Calculated properties

Q: What does PBEsol give for rutile-type TiO<sub>2</sub> with 2 substitutional Bi on the Ti sublattice and 1 vacancy on the O sublattice per 8-formula-unit cell (lowest arrangement found, stress-free, space group Cm, the ideal rutile cell's axes a ≤ b) (remark: the same calculation in PBEsol on the r2SCAN+rVV10 structure missed its lab check)?
A: The ε<sub>∞</sub>,aa is 6.00, the ion-clamped dielectric constant along b is 6.00 and the high-frequency dielectric constant along c is 7.16.

Task: estimate the CCSD(T)//ωB97X-D3(BJ) result for the SiHCl + Br⁻ channel of DEA to gaseous SiHClBr (remark: not checked against measurements).
Answer: thermodynamic energy threshold E<sub>thr</sub> at 0 K -0.68 eV

Task: estimate the rev-vdW-DF2 result for an adsorbed W cluster of 2 atoms on alpha-cristobalite SiO<sub>2</sub> (101) having 4.9 NH<sub>2</sub> sites per nm² (lowest form found, unreacted with the surface) (remark: the same calculation in r2SCAN+rVV10 missed its lab check; rests on an intact structure that is metastable against reacting with the surface; the surface is metastable, as it has a lower form).
Answer: E<sub>f</sub>/atom, referenced to the bulk metal 5.19 eV and average binding energy per atom of the supported cluster, free-atom reference (positive = bound) 3.54 eV

Q: What does ωB97M-V/C-PCM//B3LYP-D4 give for the aqueous oxidation of the Si-H bond of Si(OSiH3)(SiH3)2-H (a cluster model of silicon's native oxide) by HO2⁻ (3 further explicit waters, etchant at 1 mol/L, multistep oxidation) (remark: this method missed its lab check)?
A: The ΔG of the reactant complex vs. separated reactants (25 °C) is 29.2 kJ mol⁻¹, the Gibbs energy of the addition intermediate at 25 °C measured from the isolated reactants is -11.2 kJ mol⁻¹ and the Gibbs energy ΔG of the post-reactive complex relative to the reactants at infinite separation (25 °C) is -448.6 kJ mol⁻¹.

Task: estimate the r2SCAN result for an O atom (bonded to 3 In and 1 Ga; 1.64 Å from the defect) at an O vacancy (charge +2; the missing O was bonded to 4 In and 1 Ga; nearest metals Ga at 2.2 Å, In at 2.2 Å, In at 2.4 Å, In at 2.5 Å and In at 2.6 Å) in non-crystalline In-Ga oxide of metal composition In:Ga = 3:1 (remark: not checked against measurements; a learned potential made the glass; includes a lasting rearrangement of the glass; without the cell's charged background, about 0.2 eV higher per unit of positive charge; with the core hole its sign may differ).
Answer: initial-state oxygen 1s core-electron binding energy minus its mean value in the film without defects 0.40 eV and O 1s binding energy shift in the initial-state approximation, relative to the same atom without the defect 0.41 eV

Q: What does r2SCAN+rVV10 give for the reaction SiHCl(g) → SiHCl* (addition to dangling bonds; the Si atom bridges the two sites) at the two atoms of the upper terrace's last dimer (bare Si and bare Si) on otherwise H-covered Si(001)-2×1 with rebonded SB steps (4.73 nm² cell)?
A: The change in the product's energy relative to the separated reactants on including ZPE is 0.10 eV.

Q: What does rev-vdW-DF2 with spin-orbit coupling give for a 4-layer-thick MoSe<sub>2</sub> sheet with an AbA-BcB-CaC-AbA stacking arrangement (sites lettered from the bottom, anions in capitals, doped by two symmetric gates, carriers at 300 K, atoms held fixed) (remark: not checked against measurements; rough if the carriers fill a light pocket)?
A: The Fermi level relative to the valence band maximum at a hole density of 3×10¹³ cm⁻² is -55 meV, the Fermi level relative to the valence band maximum at a hole density of 1×10¹³ cm⁻² is -9 meV, the Fermi level relative to the valence band maximum at a hole density of 0.3×10¹³ cm⁻² is 31 meV, the Fermi level relative to the conduction band minimum at an electron density of 0.3×10¹³ cm⁻² is -62 meV, the Fermi level relative to the conduction band minimum at an electron density of 1×10¹³ cm⁻² is -28 meV and the Fermi level relative to the conduction band minimum at an electron density of 3×10¹³ cm⁻² is 7 meV.

Q: What does r2SCAN+rVV10 give for one Ru atom on free-standing monolayer 1H-MoS2 with three empty S columns about one ring (remark: this method missed its lab check)?
A: The E<sub>ads</sub> at the most favorable site, referenced to the isolated atom, positive for binding is 6.00 eV, the E<sub>TS</sub> − E<sub>free</sub> atom for penetration through the sheet is -4.86 eV, the energy of the Ru atom at its global minimum site, bulk Ru as reference is 0.67 eV, the ΔE<sub>TS</sub> for passing through the sheet (ref. bulk Ru) is 1.81 eV, the relative energy of the deepest site (zero: adatom on pristine sheet) is -3.15 eV and the relative energy of the pass-through transition state (zero: adatom on pristine sheet) is -2.01 eV.

Q: What does PBEsol give for the Σ11 (332)[1-10] symmetric tilt grain boundary in CsCl-type RhAl (remark: not checked against measurements)?
A: The E<sub>GB</sub> is 1.524 J m-2.

Task: estimate the PBEsol Born charges result for the cell's unreacted N-H bonds (22, held in place) around the step N-H* + SiMe2(NMe2)2 → N-SiMe(NMe2)2* + CH4 on β-Si3N4(0001) with 6.0 NH2 and 6.0 NH per nm² (1.5 nm² cell) (remark: not checked against measurements; the product may have lower forms; rough, from few k-points).
Answer: total stretching-mode intensity I<sub>IR</sub> after the reaction step (surface-normal field) 208 km/mol

Task: estimate the r2SCAN+rVV10 result for lone Co atom on a substrate-free pristine 1H-MoTe<sub>2</sub> single layer (at its deepest site).
Answer: normal distance to the central plane of the 2D layer 0.38 angstrom, Bader charge on the Co atom -0.07 e, Hirshfeld magnetic moment of Co 0.85 Bohr magnetons, total magnetisation 1 Bohr magnetons, shortest Co-Mo distance 2.34 angstrom and shortest Co-Te distance 2.54 angstrom

Task: estimate the harmonic transition-state theory on r2SCAN+rVV10//rev-vdW-DF2 result for the reaction CHNH* → CH* + NH* on Si-terminated NbSi2(10-12) (remark: the same calculation in rev-vdW-DF2 missed its lab check on barriers; the surface itself rearranges).
Answer: 300 °C reverse rate constant per site at unit coverages, log10(k/s⁻¹) -3.9

Q: What does rev-vdW-DF2//r2SCAN+rVV10 give for the reaction Cl(g) → Cl(surface) on rearranged form of bare C54-TiSi2(001), after adsorbing 15.3 Cl per nm² (1.57 nm² cell) (remark: not checked against measurements; a rebuilt layer, which a real surface needn't reach)?
A: The average reaction energy from zero to this coverage is -3.36 eV.

Q: What does ωB97X-D3(BJ) give for gaseous GaCl2(OH) (name: dichloro(hydroxo)gallium)?
A: The shortest Ga–Cl bond length (central atom to ligand) is 2.106 angstrom, the longest Ga–Cl distance from the central atom to a ligand is 2.120 angstrom, the Ga–O interatomic distance is 1.766 angstrom, the ∠Cl–Ga–Cl is 121 °, the θ<sub>min</sub>(Cl–Ga–O) is 119 ° and the widest Cl–Ga–O angle is 121 °.

Task: estimate the ωB97M-V//ωB97X-D3(BJ) result for gaseous SnClBr3 (name: tribromochlorotin) (remark: not checked against measurements).
Answer: ionisation energy (vertical) 11.08 eV, AIE 10.39 eV, electron affinity (vertical) 1.50 eV, EA_adiab 2.56 eV and anion VDE 3.56 eV

Q: What does r2SCAN+rVV10 give for a C atom (bonded to O and Mo; one of 5 alike) of intact adsorbed Mo(CO)6 on hydroxylated m-HfO<sub>2</sub>(-111) slab with 2.3 singly coordinated and 2.3 bridge-bonded OH groups per nm² of surface (coverage 0.76 per nm²) (remark: a bond of the surface opens)?
A: The d_C-O is 1.17 angstrom, the d_C-Mo is 1.99 angstrom and the vertical distance above the highest heavy atom of the adsorbate-free surface is 1.1 angstrom.

Q: What does transition-state theory on HSE06-D3(BJ) on r2SCAN+rVV10 geometries give for one Kr atom on free-standing graphene with a six-atom hole (one ring) (remark: not checked against measurements; rough, by a factor of ten or more; no tunnelling)?
A: The log10 of the crossing frequency in s⁻¹ through a single pore from the gas at 1 bar, 25 °C is -1.7 and the log10 of the crossing frequency in s⁻¹ through a single pore from the gas at 1 bar, 400 °C is 2.7.

Task: estimate the transition-state theory on r2SCAN+rVV10 with RPBE's prefactor result for a single Mo adatom on Co(0001) with Mg in a quarter of its top layer (remark: not checked against measurements; the adatom is metastable, as it's lower once it enters or rearranges the surface; the added element's arrangement is assumed; the prefactor is assumed, and may be tenfold off).
Answer: exchange frequency per pathway with a surface atom at 25 °C 0.0029 s⁻¹, exchange frequency per pathway with a surface atom at 100 °C 3.4 s⁻¹, exchange frequency per pathway with a surface atom at 250 °C 11000 s⁻¹ and exchange frequency per pathway with a surface atom at 400 °C 930000 s⁻¹

Q: What does r2SCAN+rVV10 on rescaled r2SCAN geometries give for an O interstitial defect in Ru<sub>2</sub>Al<sub>3</sub> (space group I4/mmm) (another low site, O next to 2 Al and 4 Ru, 1.54 Å from the nearest ideal Al site) (remark: not checked against measurements)?
A: The ΔE without ZPE vs. the lowest-energy r2SCAN site (O next to 3 Al and 1 Ru) is 0.08 eV.

Task: estimate the r2SCAN result for CaCo<sub>2</sub>Si<sub>2</sub> (space group I4/mmm) (r2SCAN structure).
Answer: ⟨v<sub>F</sub>⟩ 5.65 ×10⁵ m/s

Q: What does CCSD(T)//ωB97X-D3(BJ) give for the gas-phase ion-pair formation e⁻ + GeMe2Et → GeMeEt⁺ + CH3⁻ + e⁻ (remark: not checked against measurements)?
A: The thermodynamic energy threshold E<sub>thr</sub> at 0 K is 9.82 eV.

Q: What does r2SCAN+rVV10 give for the reaction [C4H9S]* + MoO2Cl2 → Cl* + [C4H9S]MoO2Cl at a full inhibitor layer of butanethiol (bound by BuSH + OH* → C4H9S* + H2O; 3.1 per nm²) on a-Ta<sub>2</sub>O<sub>5</sub> (4.7 OH/nm²) (1.27 nm² cell) (remark: not checked against measurements; an unconfirmed saddle; one patch of a glass that a learned potential made; the slab has a lower form)?
A: The transition-state energy relative to the separated reactants is -0.49 eV and the surface reaction barrier starting from the adsorbed state is 0.49 eV.

Task: estimate the LAK + Boltzmann transport with a constant mean free path result for InTaS<sub>2</sub> (space group P-6m2) (r2SCAN structure) (remark: not checked against measurements).
Answer: transverse orbital magnetoresistance ratio averaged over three axes for field times mean free path of 100 T nm 1.1 %, transverse orbital magnetoresistance ratio averaged over three axes for field times mean free path of 1000 T nm 32 %, ordinary (orbital) longitudinal magnetoresistance averaged over three axes at a field–mean-free-path product of 100 T nm 0.33 % and ordinary (orbital) longitudinal magnetoresistance averaged over three axes at a field–mean-free-path product of 1000 T nm 6.1 %

Q: What does transition-state theory on HSE06-D3(BJ)//r2SCAN+rVV10 give for the reaction Hf(NMe2)4 → Hf(NMe2)3* + NMe2* (Hf(NMe2)4 = tetrakis(dimethylamido)hafnium) on a-InGaZnO<sub>4</sub> (6.9 OH/nm²) (1.16 nm² cell, gas at 10 Pa) (remark: r2SCAN+rVV10 missed its lab check on sticking probabilities; a lower, reacted state exists; crowded by its periodic images; one patch of a glass that a learned potential made; the product can fall back, so it assumes a further step that takes 1 s; the saddle may be that of another motion; the slab has a lower form; with estimated vibrations)?
A: The common logarithm of the net per-site reaction rate in s⁻¹ at 150 °C, competition from other reactions ignored is -11.3, the common logarithm of the net per-site reaction rate in s⁻¹ at 250 °C, competition from other reactions ignored is -9.2, the common logarithm of the net per-site reaction rate in s⁻¹ at 350 °C, competition from other reactions ignored is -7.8 and the common logarithm of the net per-site reaction rate in s⁻¹ at 450 °C, competition from other reactions ignored is -7.5.